Simulation summary

When V_O near an interface of the La-doped HfO₂/SiO₂/Si(001) stack (4.8 Å into the amorphous HfO2 from interface 2, the first interface of SiO2 with HfO2, total charge 0, reaction: the O vacancy + H2 → 2 H on its cations) is calculated with r²SCAN + harmonic transition-state theory (remark: one path at one site in one model; only H's modes are counted; no tunnelling; not checked against measurements), the reverse H/D kinetic isotope effect at 125 °C is 1.4 and the reverse H/D kinetic isotope effect at 400 °C is 1.4.